{"formula": "trigonal Ge2S2Sc2Se3", "sg": "P-3m1, No. 164", "xc": "rVV10", "remark": "doubtful: the cell and its end members may not have kept one structure", "energy of mixing from Sc2Ge2Se5 and Sc2Ge2S5 in the P-3m1 structure [meV/atom]": 15.40}
{"formula": "trigonal Ge2S4Sc2Se", "sg": "P3m1, No. 156", "xc": "LDA (VWN)", "remark": "doubtful: it includes the strain energy of another functional's geometry", "energy of mixing from Sc2Ge2Se5 and Sc2Ge2S5 in the P-3m1 structure [meV/atom]": 14.01}